DFT results

Formula	Space group	System	Method	Remark	Result
InGa4Bi	F-43m	-	rev-vdW-DF2	-	electronic density of states near the Fermi level (within about 0.4 eV) 0.485 states/eV per atom
Ta3Mo3CN3	P4mm	-	HISS	-	electronic density of states near the Fermi level (within about 0.4 eV) 0.272 states/eV per atom
Ga5AlP4As2	Pm	-	DFT-r2SCAN	-	lattice parameter a 6.766 Å; b 3.909 Å; lattice constant c 9.569 Å; lattice angle β of the conventional cell 90.02 degrees
Ag4SiSe4	Cm	-	DFT-HSE06	-	calculated largest energy gap near the Fermi level 0.987 eV; calculated E_LUMO − E_HOMO 0.987 eV
MgLa2Co2	P4/mbm	Al substituting for Co, 1 in 12	DFT-HSE06	doubtful: the cell isn't fully relaxed	substitution energy -11.1 eV
Au3Cu4InSn8	P3m1	neutral Cu vacancy defect (site 2 of 4), 48-atom supercell, referenced to the pure elements	DFT-HSE06	doubtful: it includes the strain energy of another functional's geometry	formation energy 0.3 eV
RbMo3Se3	P63/m	(0001) surface, 4.5 Å film	r2SCAN+D3(BJ)-ATM	-	γ_surf 1.0 J m-2
(010)-oriented VWAsP surface	Pmn21	film 17.1 angstroms in thickness	r2SCAN+D3(BJ)-ATM	-	γ_surf 2.4 J m-2
Cd6S5Se	C222	-	DFT-PBEsol	-	electron effective mass m* 0.10 m_e
Na3AuCo4O8	Imm2	-	PET-OMAD-S (machine-learned potential)	-	average volume per atom 10 Å³ per atom
Sc4Ge3	I-43d	-	DFT-PBEsol	-	K_0 89 GPa
Ta4V2C3	P3m1	neutral Ta interstitial, periodic cell with 36 atoms	DFT-HSE06	-	electronic density of states near the Fermi level (within about 0.4 eV) 0.327 states/eV per atom